Calculated properties

| Compound | Symmetry | Case | Theory | Remark | Result |
|---|---|---|---|---|---|
| hexagonal lanthana | - | substitutional Sb on the La site, charge +1, spin 1/2, about C3v symmetry, nucleus: O with 1 Sb at 1.99 Å and 3 La at 2.53 to 2.66 Å, 1.99 Å from the atom with the most spin, mean of 3 alike | r2SCAN on HSE06 geometries | this charge is never the stable one; in a test radical the isotropic part was over 25% off the all-electron value | isotropic ¹⁷O hyperfine coupling a -62.5 MHz; axial ¹⁷O hyperfine coupling b (A∥ = a + 2b) -25.1 MHz |
| near-interface N_O with added H in a-SiO₂/a-InGaZnO₄ (model 2) | - | distance from interface 1 into the amorphous InGaZnO₄: 1.5 Å | HSE06 | one site in one model; a metastable level; the glass itself may hold the carrier; the passivant doesn't stay bonded at the defect; a nearby site is lower; a lower state of another sort isn't counted; includes a wider rearrangement of the stack; an unsure charge correction; its depth differs with its charge; this method missed its lab check | transition level above valence band of amorphous InGaZnO4 (+5/+4) 2.20 eV |
| anatase (titanium dioxide) | - | substitutional Co on the Ti site, charge +1, spin 1, about Cs symmetry, nucleus: Ti with 6 O at 1.93 to 1.97 Å, 3.72 Å from the atom with the most spin | HSE06 | hardly checked against measurements for such a metal; a lower, rearranged state exists | isotropic ⁴⁷Ti hyperfine coupling a -0.90 MHz; axial ⁴⁷Ti hyperfine coupling b (A∥ = a + 2b) -0.19 MHz |
| amorphous In-Ga oxide (In:Ga = 1:1) | - | O atom (of those within 4 Å) whose 1s level changes most at an O vacancy (charge 0) | r2SCAN with half a core hole | such values missed their lab check; a learned potential made the glass; some sites may ionize in a larger cell; some sites aren't minima in HSE06; some sites include a lasting rearrangement of the glass | shift of the centroid of the O K-edge absorption (relative to the same atom without the defect, mean over 32 sites) -0.17 eV; shift of the centroid of the O K-edge absorption (relative to the same atom without the defect, lowest of 32 sites) -0.71 eV; shift of the centroid of the O K-edge absorption (relative to the same atom without the defect, highest of 32 sites) 0.30 eV; scatter (1σ) of the shift of the centroid of the O K-edge absorption (over 32 sites) 0.25 eV; shift of the centroid of the O K-edge absorption (relative to the same atom without the defect, mean over the 5 sites where it's bonded to 3 Ga) -0.24 eV; shift of the centroid of the O K-edge absorption (relative to the same atom without the defect, mean over the 11 sites where it's bonded to 2 In and 1 Ga) -0.17 eV |
| amorphous In-Zn oxide (In:Zn = 2:1) | - | O atom (bonded to 4 In; to 3 In without the defect; 3.67 Å from the defect) at an O vacancy holding one H (charge -1; as H on metal; the missing O was bonded to 2 In and 2 Zn; nearest metals Zn at 2.1 Å, Zn at 2.2 Å, In at 2.5 Å, In at 2.5 Å and In at 3.2 Å) | r2SCAN | not checked against measurements; a learned potential made the glass; the structure isn't a minimum in HSE06; it may ionize in a larger cell; metals trap two of the electrons, and in HSE06 such forms are almost never as stable as charge +1; includes a lasting rearrangement of the glass; without the cell's charged background, about 0.2 eV higher per unit of positive charge; with the core hole its sign may differ | initial-state O 1s binding-energy shift (relative to its element's mean in the defect-free film) 0.12 eV; initial-state O 1s binding-energy shift (relative to the same atom without the defect) -0.09 eV |
| wurtzite AlN | P63mc | interstitial Ru, charge +2, no free-carrier scattering, 1e20 defects/cm³, 300 K, relaxation-time approximation | r2SCAN + T-matrix and Boltzmann transport | this method missed its lab check on dopants that give free carriers; the defect's scattering is probably a little low | phonon frequency (below which 50% of the heat is carried) 3.1 THz; phonon mean free path (below which 50% of the heat is carried) 380 nm |
| amorphous HfO₂ surface with 6.7 OH groups per nm² | - | band of the O-H stretch of weakly hydrogen-bonded OH bonded to two Hf (the higher in wavenumber of 2 such; 2 modes per cell) at the reacting site before the step O-H* + O-HfCl3* → (O)2HfCl2* + HCl (earlier: HfCl4 binds at O-H and loses Cl as HCl), computational cell 1.2 nm² in area | rev-vdW-DF2 | one small patch, and a learned potential made the glass | mean length of the stretching bonds 0.975 Å |
| a-InGaO (In:Ga = 2:1) | - | 108 O atoms, defect-free, melt-quenched sample 5 | r2SCAN | such values missed their lab check; a learned potential made the glass | mean size of the quadrupole coupling C_Q of ¹⁷O (over all) 3.42 MHz; mean size of the quadrupole coupling C_Q of ¹⁷O (over the 47 bonded to 3 metals) 4.77 MHz; mean size of the quadrupole coupling C_Q of ¹⁷O (over the 61 bonded to 4 metals) 2.38 MHz |
| formation of neutral [Cr(C₃H₂O₄)(OH)(H₂O)₃] and H⁺ from the [Cr(C₃H₂O₄)(H₂O)₄]⁺ cation in water | - | ligand, in any protonation state: malonate | ωB97M-V/SMD//B3LYP-D4 with no outer waters and a literature proton hydration energy | this method missed its lab check; the method's mean absolute error on like measurements is 4.1 log units | pKa at 25 °C 0.5; standard Gibbs energy of reaction at 25 °C 2.8 kJ/mol |
| gas-phase dissociation Cu(nacnac)(NCMe)⁺ (rearranged) → Cu(NCMe)⁺ + nacnac | - | NCMe: acetonitrile, nacnac: N,N'-dimethyl-2,4-pentanediiminato | ωB97M-V//ωB97X-D3(BJ) | not checked against measurements | dissociation energy at 0 K 3.46 eV |
| O-vacancy defect in an a-Ga-Sn-O film composition of Ga:Sn = 1:1 (atomic) | - | average over sites | HSE06 (relaxed in HSE06) | a learned potential made the glass; not checked against measurements; the RPA puts such levels lower in energy; some of its traps are shallow in r2SCAN, and may ionise in a larger cell; at some sites another trap is over 1 eV lower | transition level below conduction band (+2/0) 0.00 eV; transition level below conduction band (+2/0, after any downhill hop at each charge) -0.10 eV; transition level below conduction band (+2/0, with both charges kept at one site) 0.22 eV |
| a-InZnO (In:Zn = 1:2) | - | In atom (bonded to 6 O at 2.12 to 2.59 Å), defect-free, melt-quenched sample 4 | r2SCAN | such values missed their lab check, which had only other elements; a learned potential made the glass; the sign means little, as η is near 1 | quadrupole coupling C_Q of ¹¹⁵In -183 MHz; field-gradient asymmetry η 0.91 |
| monoclinic Hf₀.₇₅Zr₀.₂₅O₂, space group P21/c, doped with gallium (12.5% of cation sites) and containing 3.12% compensating oxygen vacancies | - | fully relaxed, single Hf₂₁Zr₇Ga₄O₆₂ SQS | r2SCAN | not checked against measurements | theoretical band gap (counting any defect levels) 4.25 eV |
| tungsten disulfide | P6₃/mmc | polytype 2H, tensile axis [0001], other σ_ij = 0 | rev-vdW-DF2 | the same calculation in r2SCAN+rVV10 missed its lab check | ideal tensile strength (first peak of the true stress) 1.84 GPa |
| zinc-blende AlAs | F-43m | Re on Al's site, with the pure elements as reservoirs | HSE06 | a hybrid suits this metal reservoir poorly; not checked against measurements | formation energy with Fermi level in mid gap 3.93 eV; most stable charge with Fermi level in mid gap 0.00 e; formation energy with Fermi level at valence band top (charge +2) 2.98 eV; formation energy with Fermi level at valence band top (charge +1) 3.19 eV; formation energy with Fermi level at valence band top (charge 0) 3.93 eV; formation energy with Fermi level at valence band top (charge -1) 5.91 eV |
| ruthenium monosilicide | Pm3̄m | substitutional Cu on the Ru site, rich limits from the elemental reference phases or the onset of spontaneous vacancy formation, neglecting secondary compound phases | PBEsol on r2SCAN geometries | not checked against measurements | solution energy (Ru-rich, Cu from bulk Cu) 1.97 eV; solution energy (Si-rich, Cu from bulk Cu) 1.05 eV |